Calculated properties

* Mg$_2$PoS (space group I-42d): r2SCAN+rVV10 hole eff. mass (ab plane) 5.0 m0, hole effective mass along the c axis 2.3 m0
* ZnAgF$_5$ (space group P-1): r²SCAN m*$_h$ (7° off [110]) 0.87 m0, m*$_h$ (22° off [1−11]) 9.4 m0, m*$_h$ (22° off [10−1]) 26 m0
* RuCoBa$_2$O$_6$ (space group Cm): r2SCAN+U hole mass along the a-axis 4.4 m0, b-axis hole mass m$_h$,b 8.0 m0
* GaBeLiCl$_4$ (space group P2$_1$/m): r2SCAN+rVV10 hole eff. mass (12° from ab-plane normal) 0.57 m0, hole effective mass at 12° from the a axis 1.6 m0, b-axis hole mass m$_h$,b 1.8 m0
* AgTmSe$_2$ (space group P2$_1$2$_1$2$_1$): r²SCAN b-axis hole mass m$_h$,b 0.46 m0, hole effective mass along the c axis 0.60 m0, hole mass along the a-axis 0.92 m0
* Te$_2$S$_3$Cl (space group P-1): r2SCAN+rVV10 effective hole mass at 5 degrees from the direction perpendicular to the a–c plane 0.60 m0, hole effective mass at 22° from the a* axis 1.7 m0, hole band mass in a direction inclined at 19° to [001] 3.6 m0
* C$_3$H$_8$N$_2$S$_2$ (space group P2$_1$/c): r2SCAN+rVV10 b-axis hole mass m$_h$,b 9.7 m0, hole mass along the a-axis 15 m0
* Zr$_3$IBr$_7$ (space group P3m1): r2SCAN+rVV10 hole eff. mass (ab plane) 35 m0, hole effective mass along the c axis 8.5 m0
* orthorhombic YF3 (space group Pnma): r²SCAN b-axis hole mass m$_h$,b 5.3 m0, hole effective mass along the c axis 11 m0, hole mass along the a-axis 30 m0
* C8H5Cl2NO (space group P21/c): r2SCAN+rVV10 hole effective mass at 10° from the a* axis 1.9 m0, b-axis hole mass m$_h$,b 2.0 m0, hole band mass in a direction inclined at 10° to [001] 29 m0
* C$_{12}$H$_8$ClNO$_5$S (space group P-1): r2SCAN+rVV10 effective mass of holes at 13° to the b-axis 4.4 m0, hole effective mass at 14° from the a* axis 7.8 m0
* Sn$_2$BaO$_3$ (space group Pca2$_1$): r2SCAN+rVV10 hole mass along the a-axis 0.57 m0, hole effective mass along the c axis 1.4 m0, b-axis hole mass m$_h$,b 4.6 m0
* Sr6Cr2RuO12 (space group P-1): r2SCAN+U hole band mass in a direction inclined at 10° to [001] 2.0 m0, effective hole mass at 10 degrees from the direction perpendicular to the a–c plane 3.7 m0, hole effective mass at 6° from the a* axis 7.9 m0
* CuSmTeS (space group Pbca): r²SCAN hole effective mass along the c axis 0.36 m0, hole mass along the a-axis 0.91 m0, b-axis hole mass m$_h$,b 2.8 m0
* Ca$_5$O$_6$H$_2$ (space group P-3m1): r2SCAN+rVV10 hole eff. mass (ab plane) 1.8 m0
* VSnLiCl$_6$ (space group P-31c): r2SCAN+U hole eff. mass (ab plane) 1.3 m0, hole effective mass along the c axis 0.74 m0
* Cu$_2$K$_3$Cl$_9$ (space group P-3m1): r²SCAN hole eff. mass (ab plane) 2.1 m0, hole effective mass along the c axis 3.0 m0
* Ho$_2$BaTe$_4$ (space group Pnma): r2SCAN+rVV10 hole mass along the a-axis 0.24 m0, hole effective mass along the c axis 0.91 m0, b-axis hole mass m$_h$,b 1.5 m0
* NH4NiPO4·6H2O (space group Pmn21): r2SCAN+U+rVV10 hole mass along the a-axis 2.7 m0, b-axis hole mass m$_h$,b 6.5 m0, hole effective mass along the c axis 8.8 m0
* C7H8AgN3O4 (space group P-1): r2SCAN+rVV10 m*$_h$ (15° off [1−1−1]) 0.87 m0, effective mass of holes at 7° to the b-axis 3.3 m0
* C11H14N2O7S (space group P21): r2SCAN+rVV10 b-axis hole mass m$_h$,b 15 m0, hole mass along the a-axis 48 m0
* AgCaSeF (space group P4/nmm): r²SCAN hole eff. mass (ab plane) 0.63 m0
* Cu$_2$ThP$_2$ (space group P-3m1): r²SCAN hole eff. mass (ab plane) 0.32 m0, hole effective mass along the c axis 0.76 m0
* delta-Ho$_2$Si$_2$O$_7$ (space group Pnma): r²SCAN b-axis hole mass m$_h$,b 2.5 m0, hole effective mass along the c axis 4.0 m0
* PuBa$_2$O$_3$N (space group Immm): r²SCAN hole mass along the a-axis 30 m0, hole effective mass along the c axis 32 m0, b-axis hole mass m$_h$,b 41 m0
* SrAsSe$_2$F (space group P4/nmm): r2SCAN+rVV10 hole eff. mass (ab plane) 0.065 m0, hole effective mass along the c axis 36 m0
* Ba$_8$Ga$_{10}$O$_{41}$B$_{12}$ (space group P-1): r²SCAN m*$_h$ (9° off [110]) 15 m0, m*$_h$ (13° off [1−10]) 23 m0
* As2S3 (space group C2/m): r2SCAN+rVV10 b-axis hole mass m$_h$,b 0.35 m0, hole eff. mass (10° from ab-plane normal) 1.2 m0, hole effective mass at 10° from the a axis 1.7 m0
* Ag2SnSe3 (space group Fdd2): r2SCAN+rVV10 b-axis hole mass m$_h$,b 0.76 m0, hole effective mass along the c axis 0.99 m0, hole mass along the a-axis 2.2 m0
* Cs$_2$Sb$_2$O$_5$ (space group P1): r²SCAN effective mass of holes at 9° to the b-axis 4.4 m0, hole effective mass at 21° from the a* axis 12 m0, m*$_h$ (21° off [1−11]) 18 m0
* C$_3$H$_3$O$_2$N$_4$I (space group P-1): r2SCAN+rVV10 m*$_h$ (18° off [10−1]) 0.77 m0, effective hole mass at 21 degrees from the direction perpendicular to the a–c plane 2.8 m0
* UTl$_2$Te$_2$Br$_2$ (space group P-1): r2SCAN+rVV10 m*$_h$ (5° off [1−11]) 2.2 m0, hole effective mass at 31° from the a axis 11 m0, m*$_h$ (22° off [011]) 42 m0